First-principles data

compound  system  theory  remark  stable charge state at the VBM of GaAs [e]  equilibrium charge state with EF at the conduction band edge of GaAs [e]
Ga dangling bond with two As and one O back-bond near the Al2O3/Ga-terminated GaAs(001) interface  0.5 Å inside GaAs from interface 2, where its bottom cation-terminated (001) surface meets Al2O3  TASK  one site in one model; shallow levels aren't counted  1  -1